At the anisotropic Eliashberg theory in r2SCAN level, MoVB2 (space group Amm2) shows an anisotropic Eliashberg T_c (r2SCAN, with any spin-orbit correction) of 1.4 K.

According to anisotropic Eliashberg theory in r2SCAN, Mo2Ti2C3 (space group C2/m) has an anisotropic Eliashberg T_c (r2SCAN, with any spin-orbit correction) of 0.2 K.

According to anisotropic Eliashberg theory in r2SCAN, L12 scandium trialuminide (space group Pm-3m) has an anisotropic Eliashberg T_c (r2SCAN, with any spin-orbit correction) of 0.0 K.

According to anisotropic Eliashberg theory in r2SCAN, Y2MgCu2 (space group P4/mbm) has an anisotropic Eliashberg T_c (r2SCAN, with any spin-orbit correction) of 3.3 K.